DFT results

## α-cristobalite SiO2(101) with 4.9 single silanols per nm², reaction O-SiMe2Cl* + H2O → O-SiMe2(OH)* + HCl (co-reactant's ligand exchange; following O-H* + SiMe2Cl2 → O-SiMe2Cl* + HCl; the grafted Si is bonded to one O of the surface), 1.63 nm² cell
r2SCAN+rVV10 results
position of the slab's highest filled level on the vacuum scale prior to the reaction step: -7.80 eV
vacuum-referenced LUMO level of the slab prior to the reaction: -1.27 eV
surface-normal dipole of the simulation cell at the TS minus that of the surface before reaction (positive outwards): -0.32 e Å